Calculations on the reaction Ca* + SiF4(g) → [1 Si in Ca's place, with 2 F adsorbed]* + CaF2(g) at a top Ca atom (originally bonded to 5 O) on unpassivated CaO(100) surface (1.37 nm^2 surface supercell) with r2SCAN+rVV10 (remark: not checked against measurements) yield a reaction energy of the conversion of 0.51 eV.

Calculations on the reaction Co* + NbCl5(g) → [1 Nb in Co's place, with 3 Cl adsorbed]* + CoCl2(g) at a top Co atom (originally bonded to 5 O) on unpassivated CoO(100) surface (1.42 nm^2 surface supercell) with RPBE//r2SCAN+rVV10 (remark: not checked against measurements) yield a reaction energy of the conversion of -2.08 eV.

With r2SCAN+rVV10, we obtain for the reaction La* + NbCl5(g) → [1 Nb in La's place, with 2 Cl adsorbed]* + LaCl3(g) at a top La atom (originally bonded to 6 O) on bare hexagonal La2O3(0001) (1.20 nm² cell) (remark: not checked against measurements) a reaction energy of the conversion of -3.26 eV.

Calculations on the reaction Cr* + TiF4(g) → [1 Ti in Cr's place, with 1 F adsorbed]* + CrF3(g) at a top Cr atom (originally bonded to 5 O) on unpassivated Cr2O3(01-12) surface (1.32 nm^2 surface supercell) with ωB97M-V//r2SCAN+rVV10 (remark: not checked against measurements) yield a reaction energy of the conversion of 0.82 eV.

Calculations on the reaction Sn* + TaF5(g) → [1 Ta in Sn's place, with 1 F adsorbed]* + SnF4(g) at a top Sn atom (originally bonded to 5 O) on bare (110) surface of rutile SnO2 (1.29 nm^2 surface supercell) with ωB97M-V//r2SCAN+rVV10 (remark: not checked against measurements; sensitive to the slab's thickness) yield a reaction energy of the conversion of 0.94 eV.

With r2SCAN+rVV10, we obtain for the reaction Ti* + 2 GaCl3(g) → [2 Ga in Ti's place, with 2 Cl adsorbed]* + TiCl4(g) at a top Ti atom (originally bonded to 5 O) on bare anatase TiO2(101) (1.55 nm² cell) (remark: not checked against measurements) a reaction energy of the conversion of -1.35 eV.

Calculations on the reaction Y* + Al(C2H5)3(g) → [1 Al in Y's place]* + Y(C2H5)3(g) at a top Y atom (originally bonded to 5 O) on bare bixbyite Y2O3(111) (1.94 nm² cell) with rev-vdW-DF2//r2SCAN+rVV10 (remark: not checked against measurements) yield a reaction energy of the conversion of 3.11 eV.